Crystal; System; Theory; Remark; Result
InSb (F-43m) with Sn on 1.56% of the In sites (2.3×10²⁰ cm⁻³); periodic array of neutral dopants, at the undoped r2SCAN+rVV10 lattice, no spin-orbit coupling; LAK on r2SCAN geometries; the same calculation in HSE06 missed its lab check; computed electron-induced band gap change in the pristine host (jellium model, equal carrier density) -0.003 eV
As-substituted γ-InSe (R3m, 6.25% As on the Se site, 1.1×10²¹ cm⁻³); bulk, neutral dopants in a periodic supercell, site with 3 In neighbors below the layer midplane (along z), pristine r2SCAN+rVV10 lattice constants, 3m site symmetry, SOC neglected; r2SCAN on r2SCAN+rVV10 geometries; "the same calculation in HSE06 missed its lab check; another form is close in energy, and other methods may prefer it"; "computed bandgap shift of the undoped host with the same number of holes and a uniform compensating background 0.034 eV; increase in the optical gap ΔE_g,opt (undoped host, equal hole density in jellium) 0.919 eV; conductivity effective mass of the undoped host with an equal hole concentration in jellium 0.675 m_e; unscreened plasma frequency ħω_p (undoped host, same hole density, compensating jellium) 1.47 eV"
SiGe (F-43m) with Mg on 6.25% of the Ge sites (1.5×10²¹ cm⁻³); ordered alloy, periodic array of neutral dopants, at the undoped r2SCAN lattice, no spin-orbit coupling; LAK on r2SCAN geometries; the same calculation in HSE06 missed its lab check; "computed bandgap shift of the undoped host with the same number of holes and a uniform compensating background 0.059 eV; conductivity effective mass of the undoped host with an equal hole concentration in jellium 0.410 m_e; unscreened plasma frequency ħω_p (undoped host, same hole density, compensating jellium) 3.14 eV"
sulfur-doped AlAs (F-43m) with a dopant concentration of 6.8×10²⁰ atoms/cm³ (3.12% of the arsenic replaced); periodic charge-neutral doping, pristine r2SCAN lattice constants, SOC not included; LAK on r2SCAN geometries; the same calculation in HSE06 missed its lab check; "computed electron-induced band gap change in the pristine host (jellium model, equal carrier density) -0.002 eV; optical effective mass of the undoped host with the same number of electrons added in a jellium background 0.433 m_e; Drude plasma frequency of the pristine host with the same electron concentration and a uniform compensating background 1.48 eV"
Cl_Se-doped wurtzite CdSe (P63mc, 2.78% of Se sites, 4.9×10²⁰ cm⁻³); ordered neutral dopants, r2SCAN+rVV10 lattice parameters of the pristine host, spin-orbit coupling neglected; TASK on r2SCAN geometries; the same calculation in HSE06 missed its lab check; "computed electron-induced band gap change in the pristine host (jellium model, equal carrier density) -0.040 eV; optical band gap widening (undoped host, same electron concentration, jellium background) 1.070 eV; optical effective mass of the undoped host with the same number of electrons added in a jellium background 0.339 m_e; Drude plasma frequency of the pristine host with the same electron concentration and a uniform compensating background 1.41 eV"
cubic SiC (3C, F-43m) with 3.12% of the carbon atoms replaced by oxygen (1.5×10²¹ cm⁻³); neutral dopant in a 3m configuration, repeated periodically, cell clamped at the dopant-free r2SCAN lattice, SO coupling ignored; HSE06 on r2SCAN geometries; "this method missed its lab check; another form is close in energy, and other methods may prefer it"; "computed electron-induced band gap change in the pristine host (jellium model, equal carrier density) -0.103 eV; optical effective mass of the undoped host with the same number of electrons added in a jellium background 0.393 m_e; Drude plasma frequency of the pristine host with the same electron concentration and a uniform compensating background 3.25 eV"
GaAlAs2 in the P-4m2 structure with 6.25% substitution of Ga by Mg (6.8×10²⁰ cm⁻³); non-SOC calculation, ordered alloy host at its undoped r2SCAN lattice constants, periodic neutral impurity array; TASK on r2SCAN geometries; the same calculation in HSE06 missed its lab check; "computed bandgap shift of the undoped host with the same number of holes and a uniform compensating background 0.015 eV; conductivity effective mass of the undoped host with an equal hole concentration in jellium 0.481 m_e; unscreened plasma frequency ħω_p (undoped host, same hole density, compensating jellium) 1.40 eV"
P4̅m2 InAlP2 with C at 1.4×10²¹ cm⁻³ on 6.25% of P sites; non-SOC calculation, ordered alloy host at its undoped r2SCAN lattice constants, periodic neutral impurity array; r2SCAN meta-GGA; the same calculation in HSE06 missed its lab check; "computed bandgap shift of the undoped host with the same number of holes and a uniform compensating background 0.054 eV; conductivity effective mass of the undoped host with an equal hole concentration in jellium 0.702 m_e; unscreened plasma frequency ħω_p (undoped host, same hole density, compensating jellium) 1.63 eV"
α-phase Ga2O3 (space group R-3c) with 2.08% of the O atoms replaced by Cl (1.3×10²¹ cm⁻³); periodic charge-neutral doping, pristine r2SCAN lattice constants, SOC not included; LAK on r2SCAN geometries; the same calculation in HSE06 missed its lab check; "computed electron-induced band gap change in the pristine host (jellium model, equal carrier density) -0.014 eV; optical effective mass of the undoped host with the same number of electrons added in a jellium background 0.438 m_e; Drude plasma frequency of the pristine host with the same electron concentration and a uniform compensating background 2.02 eV"
niobium-doped cubic SrTiO3 (space group Pm-3m), 6.25% Ti-site substitution, 1.0×10²¹ cm⁻³; periodic charge-neutral doping, pristine r2SCAN lattice constants, SOC not included; r2SCAN meta-GGA; "the same calculation in HSE06 missed its lab check; forms that distort the whole host were lower"; "computed electron-induced band gap change in the pristine host (jellium model, equal carrier density) 0.088 eV; optical effective mass of the undoped host with the same number of electrons added in a jellium background 0.740 m_e; Drude plasma frequency of the pristine host with the same electron concentration and a uniform compensating background 1.40 eV"